YbC2 (I4/mmm): calculated and measured properties

Formation energy: expt.: -75.3 kJ/mol, or -0.26 eV/atom (formation enthalpy, 298 K); -17.9 kcal/mol, or -0.259 eV/atom (formation enthalpy, 298.15 K); -76.5 kJ/mol, or -0.264 eV/atom (formation enthalpy) | calculated: r²SCAN+rVV10 -0.313 eV/atom; r2SCAN -0.286 eV/atom
Density: expt.: 8.097 g/cm³ (X-ray); 8.1 g/cm³ | calculated: r²SCAN+rVV10 7.95 g/cm³; r2SCAN 7.81 g/cm³